Computed values

Task: estimate the r²SCAN result for tetragonal Hf1 Mg1 Y2 (space group #123).
Answer: DOS(E_F) (with SOC) 0.49 per eV per atom and cohesive energy with SOC 3.94 eV/atom